melt-quenched amorphous 47SnO₂·30ZnO·23ZrO₂ by r2SCAN+rVV10 (remark: a learned potential made the glass; this method failed its lab check; its conductivities tend to be low) -> κ_AF at 100 K 0.464 W/m·K, κ_AF at 150 K 0.630 W/m·K, κ_AF at 200 K 0.747 W/m·K, κ_AF at 250 K 0.828 W/m·K, κ_AF at 400 K 0.954 W/m·K, κ_AF at 500 K 0.992 W/m·K
melt-quenched amorphous 67.5SnO₂·19.9Al₂O₃·12.6Ga₂O₃ by r2SCAN+rVV10 (remark: a learned potential made the glass; this method failed its lab check; its conductivities tend to be low) -> κ_AF at 100 K 0.429 W/m·K, κ_AF at 150 K 0.599 W/m·K, κ_AF at 200 K 0.723 W/m·K, κ_AF at 250 K 0.813 W/m·K, κ_AF at 400 K 0.958 W/m·K, κ_AF at 500 K 1.00 W/m·K
melt-quenched amorphous As₄₀Te₅₀Se₁₀ by r2SCAN+rVV10 (remark: a learned potential made the glass; this method failed its lab check; its conductivities tend to be low) -> κ_AF at 100 K 0.126 W/m·K, κ_AF at 150 K 0.130 W/m·K, κ_AF at 200 K 0.132 W/m·K, κ_AF at 250 K 0.133 W/m·K, κ_AF at 400 K 0.134 W/m·K, κ_AF at 500 K 0.134 W/m·K
melt-quenched amorphous Si₆₈C₂₂O₁₀ (density 2.239 g/cm³) by r2SCAN+rVV10 (remark: a learned potential made the glass; this method failed its lab check; its conductivities tend to be low) -> κ_AF at 600 K 0.752 W/m·K
melt-quenched amorphous 90SiO₂·10MgO by r2SCAN+rVV10 (remark: a learned potential made the glass; this method failed its lab check; its conductivities tend to be low) -> κ_AF at 100 K 0.480 W/m·K, κ_AF at 150 K 0.675 W/m·K, κ_AF at 200 K 0.812 W/m·K, κ_AF at 250 K 0.911 W/m·K, κ_AF at 400 K 1.09 W/m·K, κ_AF at 500 K 1.15 W/m·K
melt-quenched amorphous 61HfO₂·39BaO by r2SCAN+rVV10 (remark: a learned potential made the glass; this method failed its lab check; its conductivities tend to be low) -> κ_AF at 600 K 0.650 W/m·K
melt-quenched amorphous Hf₀.₆₂Si₀.₃₈O₁.₂₈₆N₀.₄₇₆ by r2SCAN+rVV10 (remark: a learned potential made the glass; this method failed its lab check; its conductivities tend to be low) -> κ_AF at 100 K 0.323 W/m·K, κ_AF at 150 K 0.445 W/m·K, κ_AF at 200 K 0.540 W/m·K, κ_AF at 250 K 0.612 W/m·K, κ_AF at 400 K 0.740 W/m·K, κ_AF at 500 K 0.784 W/m·K
melt-quenched amorphous 69.8GeO₂·18.3Ta₂O₅·5.9ZrO₂·5.9TeO₂ by r2SCAN+rVV10 (remark: a learned potential made the glass; this method failed its lab check; its conductivities tend to be low) -> κ_AF at 100 K 0.349 W/m·K, κ_AF at 150 K 0.451 W/m·K, κ_AF at 200 K 0.519 W/m·K, κ_AF at 250 K 0.568 W/m·K, κ_AF at 400 K 0.653 W/m·K, κ_AF at 500 K 0.683 W/m·K
melt-quenched amorphous 43.9La₂O₃·56.1ZrO₂ by r2SCAN+rVV10 (remark: a learned potential made the glass; this method failed its lab check; its conductivities tend to be low) -> κ_AF at 100 K 0.447 W/m·K, κ_AF at 150 K 0.601 W/m·K, κ_AF at 200 K 0.704 W/m·K, κ_AF at 250 K 0.771 W/m·K, κ_AF at 400 K 0.870 W/m·K, κ_AF at 500 K 0.898 W/m·K
melt-quenched amorphous Ge₃₉Si₁₇Se₄₄ by r2SCAN+rVV10 (remark: a learned potential made the glass; this method failed its lab check; its conductivities tend to be low) -> κ_AF at 100 K 0.176 W/m·K, κ_AF at 150 K 0.191 W/m·K, κ_AF at 200 K 0.197 W/m·K, κ_AF at 250 K 0.201 W/m·K, κ_AF at 400 K 0.205 W/m·K, κ_AF at 500 K 0.206 W/m·K
melt-quenched amorphous 77Al₂O₃·23SiO₂ by r2SCAN+rVV10 (remark: a learned potential made the glass; this method failed its lab check; its conductivities tend to be low) -> κ_AF at 100 K 0.536 W/m·K, κ_AF at 150 K 0.850 W/m·K, κ_AF at 200 K 1.09 W/m·K, κ_AF at 250 K 1.27 W/m·K, κ_AF at 400 K 1.58 W/m·K, κ_AF at 500 K 1.68 W/m·K
melt-quenched amorphous Si₄₀Se₆₀ by r2SCAN+rVV10 (remark: a learned potential made the glass; this method failed its lab check; its conductivities tend to be low) -> κ_AF at 600 K 0.187 W/m·K